Calculations on the reaction O-[C4H12NSi]* + MoO2Br2 → O-MoOBr2(O[C4H12NSi])* at a full inhibitor layer of bis(dimethylamino)dimethylsilane (bound by SiMe2(NMe2)2 + H* → SiC4H12N* + C2H7N; 2.1 per nm²) on non-crystalline SiO$_{2}$ with 4.1 surface OH groups per square nanometer (1.45 nm² of surface per supercell) with optB88-vdW//r2SCAN+rVV10 (remark: not checked against measurements; one patch of a glass that a learned potential made; the slab has a lower form) yield a transition-state energy (relative to the separated reactants) of 0.89 eV, an activation barrier (from the adsorbed state) of 1.73 eV and a reaction energy (from the separated reactants to the adsorbed products) of -0.29 eV.